We ran r2SCAN meta-GGA on Am₃O₄Br (Cmcm) and found that its electron mass (along a) is 3.1 m_e, its electron mass (along c) is 4.2 m_e and its electron mass (along b) is 47 m_e.

We ran r2SCAN meta-GGA on ZnMgSr₃ (Cmcm) and found that its states at the Fermi level is 0.80 per eV per atom.

When Ag₂BaAsTe₄ (I222) is calculated with r2SCAN+rVV10, the mean Bader basin volume (Ag) is 23.6 Å³, the mean Bader basin volume (Ba) is 28.4 Å³, the mean Bader basin volume (As) is 22.8 Å³ and the mean Bader basin volume (Te) is 39.4 Å³.

When RbPdH (Cmcm) is calculated with HSE06 hybrid DFT, the calculated band gap is 1.79 eV.